crystal  space group  functional  remark  minimum optical phonon frequency ω$_{min}$ at the Γ point (imaginary modes negative) [cm⁻¹]
Ge$_{2}$BiSbTe$_{5}$  No. 8  GGA-PBE  -  -52.91
Sb$_{2}$POCl  No. 129  SevenNet-0 (machine-learned potential)  -  -62.42
RuNiGeSi  P21/m  SevenNet-0 (machine-learned potential)  -  83.44
PdNiSi$_{2}$  No. 11  GGA-PBEsol  -  128.6
Ti$_{2}$W$_{3}$  No. 12  PET-OMAD-S (machine-learned potential)  -  106.1
Ni$_{2}$GeSi  No. 26  SevenNet-l3i5 (machine-learned potential)  -  114.9
ZnSnO$_{3}$  No. 12  MACE-MPA-0 (machine-learned potential)  -  71.80
Mn$_{3}$Zn$_{2}$Al  No. 123  GGA-PBE  -  110.1
Cd2HgCl6  C2/m  PBE+D3(BJ)  -  29.39
MgZrRuGa  No. 216  GGA-PBEsol  -  119.2
Co$_{4}$Pt$_{2}$Ni  No. 12  EAM (force field)  -  78.08
Pd$_{2}$Ni$_{3}$  No. 12  EAM (force field)  -  104.6
GeSi$_{4}$C  No. 44  SevenNet-0 (machine-learned potential)  doubtful: it relaxed to a cell whose proportions differ from the given one's by over 8%  112.5
PdNiGeSi  No. 26  PET-OMat-S (machine-learned potential)  -  96.57
SnSi$_{2}$CGe$_{2}$  No. 119  GGA-PBEsol  -  42.21
SrCa$_{3}$O$_{4}$  No. 12  rigid-ion Morse (force field)  -  134.9